Computed values

* 211 MAX phase AlV2C, -1% [11-20] uniaxial strain: HSE06 hybrid DFT theoretical energy gap 0.00 eV [measured: unstrained AlV2C (MAX phase, P63/mmc): band gap 0 eV (a metal, no gap)]
* BaSrSc4S4Se4 [C222], at 4 GPa: HSE06 hybrid DFT theoretical energy gap 2.90 eV
* GaIrMg [#107], +2% (001) biaxial strain, out-of-plane dimension fixed: vdW-DF3-opt2 theoretical energy gap 0.00 eV
* Ga5P3Sb2 [Imm2], on the lattice of In5P3Sb2: DFT (PBEsol) theoretical energy gap 0.00 eV
* NbLa2KO6 [#12]: BLYP theoretical energy gap 3.95 eV
* Si5Ge [#156]: GFN1-xTB (tight binding) theoretical energy gap 0.47 eV
* Cd4HgS2Te3 [#160]: r2SCAN+rVV10 (remark: doubtful: the gap is so narrow that the bands may be crossed or inverted) theoretical energy gap 0.05 eV
* In4PAs2Sb [#115]: r2SCAN0 theoretical energy gap 1.12 eV